Computed values

HSE06 gives the Mn-vacancy pair (Mn$_{\mathrm{Ga}}$–V$_{\mathrm{Ga}}$) in wurtzite gallium mononitride (P6$_{3}$mc) (charge -2, spin 3/2, about Cs symmetry, nucleus: Ga with 4 N at 1.94 to 1.96 Å, 3.21 Å from the atom with the most spin, mean of 2 alike) (remark: may be spin-contaminated; the isotropic part lacks core polarization) a ⁶⁹Ga isotropic hyperfine coupling of 7.24 MHz and a dipolar hyperfine coupling T(⁶⁹Ga) (A∥ = A$_{iso}$ + 2T) of 0.61 MHz.